Computed values

Calculations on Nb7Co (space group Im-3m, cubic) with PBEsol yield a lowest optical phonon at the zone centre (negative if imaginary) of 71.00 cm⁻¹.

With PET-OMat-S+D3(BJ) (machine-learned potential), we obtain for MgCuAlTe3 (space group Cm) a lowest optical phonon at the zone centre (negative if imaginary) of 39.77 cm⁻¹.

With PET-OMAD-S (machine-learned potential), we obtain for In5BAs4Sb2 (space group P3m1) a lowest optical phonon at the zone centre (negative if imaginary) of 22.79 cm⁻¹.

With vdW-DF3-opt1, we obtain for CBrN (space group P4/nmm, tetragonal) (at 0.5 GPa) a lowest optical phonon at the zone centre (negative if imaginary) of 72.13 cm⁻¹.